Ag5Se2S (Imm2) was studied in DFT-r2SCAN, where its volume equals 22 Å³/atom.